W6Fe7 mu phase (10-11), 12.0 Å film by EAM (force field) -> E_surf 2.86 J/m^2
BaAgBiSe3 (0 1 0) [P2_1/m, #11], 4.3 Å film by PBEsol -> E_surf 0.45 J/m^2
IrPTe (0 0 1) [P2_13, #198], 15.1 Å film by r2SCAN -> E_surf 1.19 J/m^2
HfNb2Si2 (1 0 0) [P4/mbm, #127], 13.6 Å film by r2SCAN+SOC -> E_surf 2.76 J/m^2
Ta2MoCrN4 (11-20) [P-6m2, #187], 5.7 Å film by HSE06 (remark: doubtful: it includes the strain energy of another functional's geometry) -> E_surf 1.30 J/m^2
Ni3Cu (1 1 0) [P4/mmm, #123], 3.5 Å film by mBEEF (remark: doubtful: it includes the strain energy of another functional's geometry) -> E_surf 2.05 J/m^2
La6CN2 (1 1 0) [P-1, #2], 9.2 Å film by PBEsol -> E_surf 0.81 J/m^2
R-niobium pentoxide (0 1 0), 5.7 Å film by r2SCAN+D3(BJ) (remark: doubtful: it includes the strain energy of another functional's geometry) -> E_surf 0.89 J/m^2